Computed values

At the HSE06 + SOC level, GaAs0.1875P0.8125/In0.125Al0.125Ga0.75P on Al0.4375Ga0.5625P(001) shows a conduction band step from GaAs0.1875P0.8125 to In0.125Al0.125Ga0.75P of -0.0917 eV, a valence band step from In0.125Al0.125Ga0.75P to GaAs0.1875P0.8125 of 0.157 eV, a calculated band gap E_g of GaAs0.1875P0.8125 of 2.07 eV and a calculated band gap E_g of In0.125Al0.125Ga0.75P of 2.13 eV. At the HSE06 + SOC level, the junction between In0.1875Al0.125Ga0.6875As and Al0.625Ga0.375As0.3125P0.6875, (001) orientation, at the in-plane lattice constant of GaAs shows a conduction band step from In0.1875Al0.125Ga0.6875As to Al0.625Ga0.375As0.3125P0.6875 of 0.0534 eV, a valence band step from Al0.625Ga0.375As0.3125P0.6875 to In0.1875Al0.125Ga0.6875As of 0.565 eV, a calculated band gap E_g of In0.1875Al0.125Ga0.6875As of 1.23 eV and a calculated band gap E_g of Al0.625Ga0.375As0.3125P0.6875 of 1.85 eV. At the HSE06 + SOC level, InP/In0.5Al0.25Ga0.25As0.625P0.375 on InAs0.25P0.75(001) shows a conduction band step from InP to In0.5Al0.25Ga0.25As0.625P0.375 of 0.0674 eV, a valence band step from In0.5Al0.25Ga0.25As0.625P0.375 to InP of -0.211 eV, a calculated band gap E_g of InP of 1.30 eV and a calculated band gap E_g of In0.5Al0.25Ga0.25As0.625P0.375 of 1.15 eV. At the HSE06 + SOC level, GaSb/In0.9375Al0.0625As0.5Sb0.5 on InAs(001) shows a conduction band step from GaSb to In0.9375Al0.0625As0.5Sb0.5 of -0.577 eV, a valence band step from In0.9375Al0.0625As0.5Sb0.5 to GaSb of 0.161 eV, a calculated band gap E_g of GaSb of 0.610 eV and a calculated band gap E_g of In0.9375Al0.0625As0.5Sb0.5 of 0.195 eV. According to HSE06 + SOC, the junction between Al0.75Ga0.25As0.25Sb0.75 and AlSb, (001) orientation, at the in-plane lattice constant of InAs0.6875P0.3125 has a conduction band step from Al0.75Ga0.25As0.25Sb0.75 to AlSb of -0.0677 eV, a valence band step from AlSb to Al0.75Ga0.25As0.25Sb0.75 of -0.0400 eV, a calculated band gap E_g of Al0.75Ga0.25As0.25Sb0.75 of 1.42 eV and a calculated band gap E_g of AlSb of 1.32 eV. According to HSE06 + SOC, the junction between HgZnS (12.5% Hg) and ZnMgS (87.5% Zn), (001) orientation, at the in-plane lattice constant of Zn0.875Mg0.125S has a conduction band step from Hg0.125Zn0.875S to Zn0.875Mg0.125S of 0.431 eV, a valence band step from Zn0.875Mg0.125S to Hg0.125Zn0.875S of 0.270 eV, a calculated band gap E_g of Hg0.125Zn0.875S of 2.77 eV and a calculated band gap E_g of Zn0.875Mg0.125S of 3.47 eV. At the HSE06 + SOC level, the junction between ZnCdSe (37.5% Zn) and Zn0.5625Cd0.125Mg0.3125Se0.375Te0.625, (001) orientation, at the in-plane lattice constant of GaSb shows a conduction band step from Zn0.375Cd0.625Se to Zn0.5625Cd0.125Mg0.3125Se0.375Te0.625 of 0.779 eV, a valence band step from Zn0.5625Cd0.125Mg0.3125Se0.375Te0.625 to Zn0.375Cd0.625Se of -0.271 eV, a calculated band gap E_g of Zn0.375Cd0.625Se of 1.49 eV and a calculated band gap E_g of Zn0.5625Cd0.125Mg0.3125Se0.375Te0.625 of 1.99 eV. At the HSE06 + SOC level, the junction between InGaP (50% In) and In0.125Al0.8125Ga0.0625P, (001) orientation, at the in-plane lattice constant of GaAs shows a conduction band step from In0.5Ga0.5P to In0.125Al0.8125Ga0.0625P of -0.318 eV, a valence band step from In0.125Al0.8125Ga0.0625P to In0.5Ga0.5P of 0.324 eV, a calculated band gap E_g of In0.5Ga0.5P of 1.94 eV and a calculated band gap E_g of In0.125Al0.8125Ga0.0625P of 1.95 eV. At the HSE06 + SOC level, the junction between CdTe and ZnCdTe (6.25% Zn), (001) orientation, at the in-plane lattice constant of Cd0.9375Mg0.0625Te shows a conduction band step from CdTe to Zn0.0625Cd0.9375Te of 0.0156 eV, a valence band step from Zn0.0625Cd0.9375Te to CdTe of -0.0109 eV, a calculated band gap E_g of CdTe of 1.27 eV and a calculated band gap E_g of Zn0.0625Cd0.9375Te of 1.27 eV. According to HSE06 + SOC, the junction between CdSe and MgSe, (001) orientation, at the in-plane lattice constant of ZnTe has a conduction band step from CdSe to MgSe of 1.28 eV, a valence band step from MgSe to CdSe of 0.730 eV, a calculated band gap E_g of CdSe of 1.38 eV and a calculated band gap E_g of MgSe of 3.39 eV. At the HSE06 + SOC level, In0.875Al0.125As/In0.6875Al0.3125As0.875Sb0.125 on GaSb(001) shows a conduction band step from In0.875Al0.125As to In0.6875Al0.3125As0.875Sb0.125 of 0.205 eV, a valence band step from In0.6875Al0.3125As0.875Sb0.125 to In0.875Al0.125As of -0.0649 eV, a calculated band gap E_g of In0.875Al0.125As of 0.448 eV and a calculated band gap E_g of In0.6875Al0.3125As0.875Sb0.125 of 0.588 eV. At the HSE06 + SOC level, the junction between InAs and CdMgSe (50% Cd), (110) orientation, at the in-plane lattice constant of InAs (remark: this method failed a lab check: barrier for electrons) shows a conduction band step from InAs to Cd0.5Mg0.5Se of 0.714 eV. According to HSE06 + SOC, the junction between GaAsP (62.5% P) and InGaP (6.25% In), (001) orientation, at the in-plane lattice constant of GaP has a conduction band step from GaAs0.375P0.625 to In0.0625Ga0.9375P of -0.000281 eV, a valence band step from In0.0625Ga0.9375P to GaAs0.375P0.625 of 0.271 eV, a calculated band gap E_g of GaAs0.375P0.625 of 1.89 eV and a calculated band gap E_g of In0.0625Ga0.9375P of 2.16 eV. At the HSE06 + SOC level, the junction between InAsP (6.25% P) and In0.1875Ga0.8125As0.4375Sb0.5625, (001) orientation, at the in-plane lattice constant of InAs0.5P0.5 shows a conduction band step from InAs0.9375P0.0625 to In0.1875Ga0.8125As0.4375Sb0.5625 of 0.480 eV, a valence band step from In0.1875Ga0.8125As0.4375Sb0.5625 to InAs0.9375P0.0625 of -0.360 eV, a calculated band gap E_g of InAs0.9375P0.0625 of 0.375 eV and a calculated band gap E_g of In0.1875Ga0.8125As0.4375Sb0.5625 of 0.494 eV. At the HSE06 + SOC level, Zn0.125Cd0.875Se/Zn0.3125Cd0.6875S0.5625Se0.1875Te0.25 on MgSe(001) shows a conduction band step from Zn0.125Cd0.875Se to Zn0.3125Cd0.6875S0.5625Se0.1875Te0.25 of 0.252 eV, a valence band step from Zn0.3125Cd0.6875S0.5625Se0.1875Te0.25 to Zn0.125Cd0.875Se of -0.113 eV, a calculated band gap E_g of Zn0.125Cd0.875Se of 1.42 eV and a calculated band gap E_g of Zn0.3125Cd0.6875S0.5625Se0.1875Te0.25 of 1.56 eV. At the HSE06 + SOC level, Zn0.4375Cd0.5625Se/Cd0.875Mg0.125S0.875Se0.125 on Zn0.5Cd0.5Se(001) shows a conduction band step from Zn0.4375Cd0.5625Se to Cd0.875Mg0.125S0.875Se0.125 of -0.0280 eV, a valence band step from Cd0.875Mg0.125S0.875Se0.125 to Zn0.4375Cd0.5625Se of 0.537 eV, a calculated band gap E_g of Zn0.4375Cd0.5625Se of 1.68 eV and a calculated band gap E_g of Cd0.875Mg0.125S0.875Se0.125 of 2.19 eV. At the HSE06 + SOC level, Si0.34375Ge0.65625/Si0.84375Ge0.15625 on Si(110) shows a conduction band step from Si0.34375Ge0.65625 to Si0.84375Ge0.15625 of -0.0886 eV, a valence band step from Si0.84375Ge0.15625 to Si0.34375Ge0.65625 of 0.541 eV, a calculated band gap E_g of Si0.34375Ge0.65625 of 0.541 eV and a calculated band gap E_g of Si0.84375Ge0.15625 of 0.993 eV. According to HSE06 + SOC, the junction between GaAs and GaAsP (12.5% P), (001) orientation, at the in-plane lattice constant of GaAs has a conduction band step from GaAs to GaAs0.875P0.125 of 0.0630 eV, a valence band step from GaAs0.875P0.125 to GaAs of 0.0336 eV, a calculated band gap E_g of GaAs of 1.30 eV and a calculated band gap E_g of GaAs0.875P0.125 of 1.40 eV. At the HSE06 + SOC level, the junction between In0.4375Ga0.5625As0.25P0.75 and GaAs, (001) orientation, at the in-plane lattice constant of Al0.3125Ga0.6875As shows a conduction band step from In0.4375Ga0.5625As0.25P0.75 to GaAs of -0.0565 eV, a valence band step from GaAs to In0.4375Ga0.5625As0.25P0.75 of -0.297 eV, a calculated band gap E_g of In0.4375Ga0.5625As0.25P0.75 of 1.65 eV and a calculated band gap E_g of GaAs of 1.29 eV. At the HSE06 + SOC level, the junction between GaAs and GaAsP (31.25% P), (001) orientation, at the in-plane lattice constant of GaAs shows a conduction band step from GaAs to GaAs0.6875P0.3125 of 0.163 eV, a valence band step from GaAs0.6875P0.3125 to GaAs of 0.0825 eV, a calculated band gap E_g of GaAs of 1.30 eV and a calculated band gap E_g of GaAs0.6875P0.3125 of 1.55 eV. According to HSE06 + SOC, GaAs/In0.1875Al0.0625Ga0.75As0.875Sb0.125 on GaAs(001) has a conduction band step from GaAs to In0.1875Al0.0625Ga0.75As0.875Sb0.125 of -0.157 eV, a valence band step from In0.1875Al0.0625Ga0.75As0.875Sb0.125 to GaAs of -0.252 eV, a calculated band gap E_g of GaAs of 1.30 eV and a calculated band gap E_g of In0.1875Al0.0625Ga0.75As0.875Sb0.125 of 0.895 eV. At the HSE06 + SOC level, the junction between In0.0625Al0.125Ga0.8125As0.3125Sb0.6875 and InAs, (001) orientation, at the in-plane lattice constant of InAs shows a conduction band step from In0.0625Al0.125Ga0.8125As0.3125Sb0.6875 to InAs of -0.690 eV, a valence band step from InAs to In0.0625Al0.125Ga0.8125As0.3125Sb0.6875 of 0.442 eV, a calculated band gap E_g of In0.0625Al0.125Ga0.8125As0.3125Sb0.6875 of 0.547 eV and a calculated band gap E_g of InAs of 0.300 eV. At the HSE06 + SOC level, the junction between InGaP (50% In) and In0.25Al0.625Ga0.125As0.75P0.25, (001) orientation, at the in-plane lattice constant of GaAs shows a conduction band step from In0.5Ga0.5P to In0.25Al0.625Ga0.125As0.75P0.25 of 0.0575 eV, a valence band step from In0.25Al0.625Ga0.125As0.75P0.25 to In0.5Ga0.5P of -0.104 eV, a calculated band gap E_g of In0.5Ga0.5P of 1.94 eV and a calculated band gap E_g of In0.25Al0.625Ga0.125As0.75P0.25 of 1.89 eV. At the HSE06 + SOC level, the junction between ZnCdTe (18.75% Zn) and Zn0.5Cd0.3125Mg0.1875Te, (001) orientation, at the in-plane lattice constant of Zn0.125Cd0.875Te shows a conduction band step from Zn0.1875Cd0.8125Te to Zn0.5Cd0.3125Mg0.1875Te of 0.307 eV, a valence band step from Zn0.5Cd0.3125Mg0.1875Te to Zn0.1875Cd0.8125Te of 0.0363 eV, a calculated band gap E_g of Zn0.1875Cd0.8125Te of 1.33 eV and a calculated band gap E_g of Zn0.5Cd0.3125Mg0.1875Te of 1.67 eV.